Simulation summary

At the r²SCAN+U level, Ti3V2O9 in C2/c, No. 15 shows a rms displacement at 298 K (Ti, a) of 0.069 Å, a rms displacement at 298 K (Ti, b) of 0.063 Å, a rms displacement at 298 K (Ti, c) of 0.069 Å, a rms displacement at 298 K (V, a) of 0.057 Å, a rms displacement at 298 K (V, b) of 0.060 Å and a rms displacement at 298 K (V, c) of 0.061 Å.

At the r2SCAN level, Ga4SnO8 in C2/m, No. 12 shows a rms displacement at 298 K (Ga, a) of 0.064 Å, a rms displacement at 298 K (Ga, b) of 0.060 Å, a rms displacement at 298 K (Ga, c) of 0.065 Å, a rms displacement at 298 K (Sn, a) of 0.073 Å, a rms displacement at 298 K (Sn, b) of 0.051 Å and a rms displacement at 298 K (Sn, c) of 0.059 Å.

At the r2SCAN level, Ba6Os2ON6 in R-3, No. 148 shows a rms displacement at 298 K (N, c) of 0.133 Å and a rms displacement at 298 K (N, perpendicular to c) of 0.110 Å.

According to r2SCAN, KFe2S3 in Cmcm, No. 63 has a rms displacement at 298 K (S, a) of 0.145 Å, a rms displacement at 298 K (S, b) of 0.170 Å and a rms displacement at 298 K (S, c) of 0.122 Å.